Calculated properties

When VTl<sub>2</sub>F<sub>4</sub> (I4/mmm, #139) is calculated with HISS, the minimum optical phonon frequency ω<sub>min</sub> at the Γ point (imaginary modes negative) is 27.71 cm^-1.
When AuMg<sub>4</sub> (I4/mmm, #139) is calculated with HSEsol (remark: doubtful: it relaxed to a cell whose proportions differ from the given one's by over 8%), the DOS within ~0.2 eV of E<sub>F</sub> is 0.283 states/eV per atom.
When TaNbCuAl3 (R3m) (+2% uniaxial strain along [1-100]) is calculated with HISS, the volume per atom is 15.0 Å³ per atom.
We ran SevenNet-0 (machine-learned potential) on KPS (P2<sub>1</sub>/m, #11) and found that its formation enthalpy is -0.71 eV atom⁻¹.
When Y<sub>2</sub>SH<sub>4</sub> (R-3m, #166) is calculated with DFT-PBEsol (remark: without LO-TO splitting), the maximum zone-center phonon frequency (no LO-TO splitting) is 1269 cm^-1.
We ran DFT-r2SCAN on BeCd2ZnS4 (R3m) (+2.4% uniaxial strain along [11-20]) and found that its static relative permittivity is 9.8.
When PdCu<sub>2</sub> (C2/m, #12) (under 4 GPa) is calculated with DFT-r2SCAN (remark: without LO-TO splitting), the maximum zone-center phonon frequency (no LO-TO splitting) is 256 cm^-1.
When Ca<sub>3</sub>Ag<sub>2</sub>Zn (Cmmm, #65) is calculated with BEEF-vdW, the formation enthalpy is -0.30 eV atom⁻¹.